{"formula": "BaNb2O6", "sg": "#12", "xc": "AM05", "formation energy [eV per atom]": -2.9}
{"formula": "LaZnAs", "sg": "#156", "xc": "r2SCAN", "volume [Å³ per atom]": 23}